Computed values

Crystal	Case	Method	Remark	Core-level O 1s binding-energy shift (relative to its element's mean in the defect-free film) [eV]
low-density amorphous InGaZnO4 (5.53 g/cm³)	O atom (neighbours Ga at 1.80 Å (which has 4 O), In at 2.09 Å (5 O), In at 2.23 Å (6 O); 2.73 Å from the defect) at an O vacancy holding two H (charge 0; as two H on metals; the missing O was bonded to 2 In and 1 Zn; nearest metals In at 2.0 Å, Zn at 2.1 Å, In at 2.1 Å, Zn at 3.6 Å and Zn at 3.6 Å)	HSE06 ΔSCF on r2SCAN geometries	not checked against measurements; a learned potential made the glass	-0.27